Mn2AsF (space group #24) by r2SCAN meta-GGA → net moment 0.00 μB per atom